Nb4Mo2Si3Ge (Amm2) was studied in HISS, where its DOS near E<sub>F</sub> (about ±0.4 eV) equals 0.444 states/eV per atom.